DFT results

HSE06+D3 gives C4Cl6 (space group C2/m) an average volume per atom of 27.6 Å³ per atom.
r2SCAN+D3(BJ) predicts that C4H20Cl6Ir2O6 (space group P-1) (-0.8% biaxial strain in the (001) plane) has a longest H bond length in the first coordination shell of 1.090 Å and a (001) out-of-plane strain of 0.730 %.
PBEsol gives LaTeSe2O (space group P4/nmm) an average volume per atom of 23.1 Å³ per atom.
HSE06 predicts that calcium manganese oxide (CaMn₂O₅) (space group No. 59) (on the lattice of CaV2O5) has a largest atomic spin magnetic moment of 2.845 μB.
optB86b-vdW predicts that GeO₂ (space group No. 14) (remark: doubtful) has a directional harmonic mean hole mass ⟨1/mh*⟩⁻¹ of 7.049 m₀.
HSE06 gives silver selenide (Ag₂Se) (space group No. 224) an effective mass of electrons of 0.27 m₀. Measurements on Ag2Se (P212121) find an electron mass of 0.19 m_e (in equilibrium with silver).
HSE06 gives Ag₂CuNTe₄ (space group No. 113) (remark: doubtful: it includes the strain energy of another functional's geometry) a heat of formation of 0.32 eV per atom.
rVV10 gives C₂N₂Te (space group No. 64) (at 3 GPa) an effective mass of electrons of 0.81 m₀.
PBEsol gives TiNb4 (space group I4/m) (at 3 GPa) an average volume per atom of 17.0 Å³ per atom.
PET-OMat-S (machine-learned potential) predicts that Co6PtNi (space group C2/m) (-2.4% uniaxial strain along [100]) has a strain-induced change in total energy of 4.148 meV per atom and an applied uniaxial stress (σ > 0 for tension) of -4.770 GPa.
r2SCAN+D3(BJ) gives Hf₂S₂Se₈Sn₃ (space group No. 156) (+1.5% biaxial strain in the (0001) plane) a strain-induced change in total energy of 4.868 meV per atom and an average in-plane stress (σxx + σyy)/2 (tensile > 0) of 2.059 GPa.
PBEsol gives Lu₂SSe₂ (space group No. 71) (-2% uniaxial strain along [001]) an effective mass of electrons of 0.31 m₀.
WC predicts that matlockite-type BaFI (space group No. 129) has a computed bandgap of 3.73 eV.
r2SCAN predicts that intermetallic MoFeIr₂ (space group No. 123) (+2.4% uniaxial strain along [001]) has an avg. transverse strain εT of -0.648 %.
PBEsol gives intermetallic Ba₂ZnBi₂ (space group No. 72) (+1.2% uniaxial strain along [010]) a strain-induced change in total energy of 0.885 meV per atom and an applied uniaxial stress (σ > 0 for tension) of 0.706 GPa.
PBEsol gives CdMg₅S₂Se₄ (space group No. 1) a computed smallest direct gap of 2.304 eV.